Calculated properties

At the GGA-PBEsol level, Ba2LaTaO6 (R-3) (-1% biaxial strain in the (0001) plane) shows an εzz (z normal to the (0001) plane) of 1.130 %. At the GGA-PBEsol level, trigonal Zn₃S₂Se (P3m1, No. 156) (+2% (0001) biaxial strain) shows an εzz (z normal to the (0001) plane) of -1.246 %. At the GGA-PBE level, beta-trigermanium tetranitride (P6₃/m, No. 176) (+2% (0001) biaxial strain) shows an εzz (z normal to the (0001) plane) of -0.780 %. According to GGA-PBE, trigonal InGaPSb (P3m1, No. 156) (+0.8% (0001) biaxial strain) has an εzz (z normal to the (0001) plane) of -0.369 %. According to GGA-PBE, trigonal Mo₄Cr₄CN₇ (P3m1, No. 156) (+2.4% (0001) biaxial strain) (remark: doubtful) has an εzz (z normal to the (0001) plane) of -1.185 %. According to GGA-PBE, rhombohedral Ta₂Nb₃C₅ (R-3m, No. 166) (+1% (0001) biaxial strain) has an εzz (z normal to the (0001) plane) of -0.713 %. At the GGA-PBE level, hexagonal Hf₃P₂S₃ (P-62m, No. 189) (-0.5% (0001) biaxial strain) shows an εzz (z normal to the (0001) plane) of 0.255 %. At the GGA-PBEsol level, LaN3O6 (R3m) (-1.2% biaxial strain in the (0001) plane) shows an εzz (z normal to the (0001) plane) of 1.058 %.